Calculated properties

With DFT-HSE06, we obtain for a slab cut parallel to the (110) plane of Al₂FeMn (~8 Å thick) a density of states within about 0.2 eV of the Fermi level of 0.296 states/eV per atom, a spin polarisation near the Fermi level of -10.81 % and a largest spin moment on one atom of 3.810 μB.
With r²SCAN+rVV10, we obtain for the (100) surface of PtNi3 (I4/mmm) (5.4 Å film) a density of states within about 0.2 eV of the Fermi level of 1.269 states/eV per atom, a spin polarisation near the Fermi level of -78.67 % and a largest spin moment on one atom of 0.975 μB.
With DFT-r2SCAN, we obtain for Al₃Ni₂Nb (P4/mmm, tetragonal) a density of states within about 0.2 eV of the Fermi level of 0.386 states/eV per atom.
With r²SCAN+SOC, we obtain for Y₃GeTe₂ (100) (Immm, orthorhombic) (slab thickness = 4.2 Å) a density of states within about 0.2 eV of the Fermi level of 0.608 states/eV per atom.
Calculations on GaAu₂Sb (110) (I-42d, tetragonal) (slab thickness = 9.6 Å) with DFT-HSE06 yield a density of states within about 0.2 eV of the Fermi level of 0.368 states/eV per atom.
Calculations on NiCrP (010) (Pnma, orthorhombic) (slab thickness = 7.0 Å) with DFT-HSE06 (remark: not the ground state) yield a density of states within about 0.2 eV of the Fermi level of 0.248 states/eV per atom, a spin polarisation near the Fermi level of 34.26 % and a largest spin moment on one atom of 3.451 μB.
Calculations on the (100) surface of Nb6WPt (I4/mmm) (11.4 Å film) with DFT-PBEsol yield a density of states within about 0.2 eV of the Fermi level of 0.997 states/eV per atom.
With r²SCAN-L, we obtain for AgOF (C2/m, monoclinic) a density of states within about 0.2 eV of the Fermi level of 0.780 states/eV per atom.
Calculations on Ru₅V₄Zr (P4/mmm, tetragonal) with GAM yield a density of states within about 0.2 eV of the Fermi level of 1.171 states/eV per atom.
Calculations on a slab cut parallel to the (010) plane of PdCa₃ (thickness ≈ 10 Å, Ba substituted for the outermost Ca) with DFT-r2SCAN yield a density of states within about 0.2 eV of the Fermi level of 0.825 states/eV per atom.
With HISS+SOC, we obtain for Zn₂CuTa (110) (P4mm, tetragonal) (slab thickness = 5.9 Å) a density of states within about 0.2 eV of the Fermi level of 0.355 states/eV per atom.
With DFT-r2SCAN, we obtain for CuNiCo₂ (P3m1, trigonal) a density of states within about 0.2 eV of the Fermi level of 0.632 states/eV per atom, a mean Fermi velocity of 4.427 10⁵ m/s, a spin polarisation near the Fermi level of -55.20 % and a largest spin moment on one atom of 1.887 μB.
Calculations on AlCrTaC (P6₃mc, hexagonal) with mBEEF (remark: doubtful: the cells may be in different spin or electronic states, so their differences needn't come from the stated change) yield a density of states within about 0.2 eV of the Fermi level of 0.468 states/eV per atom.
Calculations on AgCuAl (P21/m) with DFT-r2SCAN yield a density of states within about 0.2 eV of the Fermi level of 0.262 states/eV per atom.
With mBEEF, we obtain for BiZrY (100) (I4/mmm, tetragonal) (slab thickness = 4.3 Å) a density of states within about 0.2 eV of the Fermi level of 1.659 states/eV per atom.
Calculations on the (001) surface of CaLa4N4 (I4/m) (7.9 Å film) with r²SCAN+SOC yield a density of states within about 0.2 eV of the Fermi level of 0.547 states/eV per atom.
Calculations on ZnNi₂V (110) (P4/mmm, tetragonal) (slab thickness = 7.2 Å) with DFT-r2SCAN yield a density of states within about 0.2 eV of the Fermi level of 0.924 states/eV per atom.
Calculations on Cr₅Mo₄ (I4/mmm, tetragonal) with MS1 yield a density of states within about 0.2 eV of the Fermi level of 0.600 states/eV per atom.
With optPBE-vdW, we obtain for the (100) surface of Hf3RhCo2 (Cmmm) (4.5 Å film) a density of states within about 0.2 eV of the Fermi level of 0.833 states/eV per atom.
With DFT-HSE06, we obtain for CuPdSr₃ (100) (P2₁/m, monoclinic) (slab thickness = 14.1 Å) a density of states within about 0.2 eV of the Fermi level of 0.406 states/eV per atom.
Calculations on AlAgY (10-10) (P-62m, hexagonal) (slab thickness = 6.2 Å) with DFT-r2SCAN (remark: doubtful) yield a density of states within about 0.2 eV of the Fermi level of 0.779 states/eV per atom.
With DFT-PBEsol, we obtain for IrV₃Zr₂ (10-10) (P6₃/mmc, hexagonal) (slab thickness = 13.3 Å) a density of states within about 0.2 eV of the Fermi level of 1.285 states/eV per atom.
Calculations on BiInO₂ (11-20) (R-3m, rhombohedral) (slab thickness = 8.4 Å) with HISS yield a density of states within about 0.2 eV of the Fermi level of 0.205 states/eV per atom.
Calculations on Au₂Ca₄Sr (100) (P2₁/m, monoclinic) (slab thickness = 7.6 Å) with DFT-HSE06 yield a density of states within about 0.2 eV of the Fermi level of 0.574 states/eV per atom.